We ran OFR2 on Zn<sub>6</sub>S<sub>2</sub>TeSe<sub>3</sub> (space group P1, #1) (remark: doubtful: it includes the strain energy of another functional's geometry) and found that its energy of mixing from Zn3SSe2 and Zn3STe2 in the Cc structure is 8.464 meV/atom.